IGZO (P2/m, #10), W–Mg complex (W(In)–Mg(Zn)), Ga and Zn ordered in rows, charge +2, spin 1/2, on the In site with 6 O at a mean 2.19 Å, about C1 symmetry, nucleus: Zn with 4 O at 1.96 to 2.06 Å, 3.57 Å from the atom with the most spin; DD-PBE0 on HSE06 geometries (remark: sensitive to the k-mesh; the isotropic part lacks core polarization); isotropic hyperfine coupling constant of ⁶⁷Zn: 4.26 MHz; ⁶⁷Zn dipolar hyperfine coupling T (A∥ = a_iso + 2T): 0.28 MHz
2H-aluminum nitride, Zn–Ca complex (Zn(Al)–Ca(Al)), charge +1, spin 3/2, about Cs symmetry, nucleus: Zn with 4 N at 1.97 to 2.07 Å, part of the defect, 3.96 Å from the atom with the most spin; HSE06 (remark: a state with opposed spins is lower; the ground state is unsure; the isotropic part lacks core polarization); isotropic hyperfine coupling constant of ⁶⁷Zn: -13.1 MHz; ⁶⁷Zn dipolar hyperfine coupling T (A∥ = a_iso + 2T): 2.10 MHz
wurtzite ZnO (P63mc), Ag on Zn's site next to interstitial H, charge +1, spin 1/2, about Cs symmetry, nucleus: Zn with 4 O at 1.94 to 2.01 Å, 3.03 Å from the atom with the most spin, mean of 2 alike; DD-PBE0 on HSE06 geometries (remark: sensitive to the k-mesh; the isotropic part lacks core polarization); isotropic hyperfine coupling constant of ⁶⁷Zn: -6.82 MHz; ⁶⁷Zn dipolar hyperfine coupling T (A∥ = a_iso + 2T): 0.91 MHz